DFT results

With HSE06, we obtain for STaTe in F-43m (remark: doubtful: the cell is unstable against strain in DFT) a C11 of -35.64 GPa, a C12 of 92.90 GPa and a C44 of -43.52 GPa.
Calculations on Co3Ni6PdSn2 in P-3m1 with SevenNet-l3i5 (machine-learned potential) yield a C11 of 248.7 GPa, a C12 of 137.8 GPa, a C13 of 95.20 GPa, a C33 of 234.1 GPa and a C44 of 15.61 GPa.
Calculations on Cd6InSb in I4/mmm with PBEsol yield a C11 of 79.11 GPa, a C12 of 23.84 GPa, a C13 of 42.06 GPa, a C33 of 109.4 GPa and a C44 of -9.14 GPa.
With PET-OMAD-S+D3(BJ) (machine-learned potential), we obtain for AsCCl in I4mm (at a pressure of 1.5 GPa) a C11 of 19.32 GPa, a C12 of 19.48 GPa, a C13 of 7.07 GPa, a C33 of 42.86 GPa and a C44 of -5.04 GPa.
With PET-MAD-S 1.6 (machine-learned potential), we obtain for Cl6PbSr in R-3 a C11 of 7.39 GPa, a C12 of 4.78 GPa, a C13 of 9.70 GPa, a C33 of 55.90 GPa and a C44 of 4.93 GPa.
Calculations on MnC4N6 in P42/mnm with PET-OMat-S+D3(BJ) (machine-learned potential) (remark: not the ground state) yield a C11 of 11.07 GPa, a C12 of 35.71 GPa, a C13 of 45.89 GPa, a C33 of 174.4 GPa and a C44 of 5.37 GPa.
Calculations on Cr2O8PbSr in I-4m2 (at the lattice parameters of SrCaCr2O8) with PET-OMAD-S (machine-learned potential) yield a C11 of 150.9 GPa, a C12 of 37.05 GPa, a C13 of 54.63 GPa, a C33 of 219.0 GPa and a C44 of 19.13 GPa.
Calculations on SrSnF6 in R-3m with PBEsol (remark: doubtful: the cell is unstable against strain in DFT) yield a C11 of 71.09 GPa, a C12 of 69.33 GPa, a C13 of 35.03 GPa, a C33 of 120.2 GPa and a C44 of 12.86 GPa.
With EAM (force field), we obtain for Ag in Im-3m a C11 of 94.32 GPa, a C12 of 102.1 GPa and a C44 of 55.36 GPa.
With PET-OMat-S (machine-learned potential), we obtain for Al2As5In6N3 in R3m a C11 of -380.9 GPa, a C12 of 516.0 GPa, a C13 of 45.26 GPa, a C33 of 138.7 GPa and a C44 of 8.34 GPa.
With PET-OMat-S (machine-learned potential), we obtain for Pb4Hg2Se5Te in P-3m1 a C11 of 48.56 GPa, a C12 of 52.24 GPa, a C13 of 35.34 GPa, a C33 of 64.62 GPa and a C44 of -12.73 GPa.
With MACE-MPA-0 (machine-learned potential), we obtain for ScFeO3 in R-3c a C11 of 202.3 GPa, a C12 of 201.2 GPa, a C13 of 53.88 GPa, a C33 of 196.1 GPa and a C44 of 58.36 GPa.